First-principles data

According to DFT (PBE), a La₂Ni₂In(100) slab (P4/mbm, #127) (slab thickness = 11.3 Å) has a DOS within ~0.2 eV of EF of 0.783 states/eV per atom.
According to PW91, an Ag₂In₃(101̄0) slab (P3̄m1, #164) (slab thickness = 4.1 Å) has a DOS within ~0.2 eV of EF of 0.579 states/eV per atom.
According to vdW-DF2, AuCu2Al (Pmmm) (remark: doubtful: it relaxed to a cell whose proportions differ from the given one's by over 8%) has a DOS within ~0.2 eV of EF of 0.318 states/eV per atom, a mean magnitude of the group velocity on the Fermi surface of 9.656 10⁵ m/s, an isotropic shear modulus μ (Hill approximation) of 20.81 GPa, a VRH-averaged elastic modulus E of 58.32 GPa, a polycrystalline Poisson's ratio ν (Hill average) of 0.401 and a longitudinal acoustic velocity (polycrystalline average) of 3.674 km s⁻¹.
According to PW91, a sheet of 2H-TaS2 (P63/mmc) (2 layers) has a DOS within ~0.2 eV of EF of 0.745 states/eV per atom.
At the DFT (PBE) level, the (010) surface of WMo (Cmmm) (4.5 Å film) (remark: doubtful) shows a DOS within ~0.2 eV of EF of 1.037 states/eV per atom.
According to DFT (LDA), a sheet of ZrTiSe4 (P2/m) (1 layer) (remark: doubtful) has a DOS within ~0.2 eV of EF of 0.177 states/eV per atom.
According to DFT (PBE), a D0a Cu₃Al(100) slab (slab thickness = 6.4 Å) has a DOS within ~0.2 eV of EF of 0.437 states/eV per atom.
According to DFT (LDA), a fcc Cu(110) slab (slab thickness = 7.5 Å) has a DOS within ~0.2 eV of EF of 0.318 states/eV per atom.
According to DFT (PBEsol), an Al₃Ni₂(101̄1) slab (R3̄m, #166) (slab thickness = 9.5 Å) has a DOS within ~0.2 eV of EF of 0.581 states/eV per atom.
According to AM05, Cr2TiS4 (C2/m) has a DOS within ~0.2 eV of EF of 0.528 states/eV per atom, a spin polarization ratio near the Fermi energy of 26.78 % and a largest local spin magnetic moment μ_spin of 2.591 μ_B.
At the optB88-vdW level, W₃Ni (Pm3̄m, #221) shows a DOS within ~0.2 eV of EF of 0.800 states/eV per atom and a mean magnitude of the group velocity on the Fermi surface of 4.985 10⁵ m/s.
At the DFT (r2SCAN) level, a C16 Al₂Cu(101) slab (slab thickness = 9.4 Å) shows a DOS within ~0.2 eV of EF of 0.342 states/eV per atom.
According to DFT (r2SCAN), a Sc₃CoC₄(100) slab (Immm, #71) (slab thickness = 5.1 Å) has a DOS within ~0.2 eV of EF of 0.807 states/eV per atom.
According to DFT (r2SCAN), a CoAl₃(112̄0) slab (R3̄m, #166) (slab thickness = 5.6 Å) has a DOS within ~0.2 eV of EF of 0.499 states/eV per atom, a spin polarization ratio near the Fermi energy of -18.69 % and a largest local spin magnetic moment μ_spin of 1.556 μ_B.
At the WC level, the (110) surface of CsCl-type SiCo (Pm-3m) (17.7 Å film) shows a DOS within ~0.2 eV of EF of 0.712 states/eV per atom, a spin polarization ratio near the Fermi energy of -30.06 % and a largest local spin magnetic moment μ_spin of 0.585 μ_B.
According to DFT (PBEsol), a CoNiAl₂(110) slab (P4/mmm, #123) (slab thickness = 6.0 Å) has a DOS within ~0.2 eV of EF of 0.677 states/eV per atom.